DFT results

the (001) Ga3Fe3Mn2 surface (No. 47) was studied in RPBE (remark: on the FeGa side of (001), next to Fe and Mn), where its final-state energy EFS for H2 dissociation (adjacent fragments, RPBE) equals 0.45 eV.
The (112) surface of BaCo2P2 (I4/mmm) was studied in RPBE (remark: on (112), next to Ba, Co and P), where its final-state energy EFS for H2 dissociation (adjacent fragments, RPBE) equals -0.14 eV.
the (001) Zn5Ni6Ti surface (No. 10) was studied in RPBE (remark: on (001), next to Ni), where its final-state energy EFS for H2 dissociation (adjacent fragments, RPBE) equals -0.68 eV.
Within RPBE, the (110) PdNiSi2 surface (No. 26) (remark: on (110), next to Si) is found to have a final-state energy EFS for H2 dissociation (adjacent fragments, RPBE) of -0.98 eV.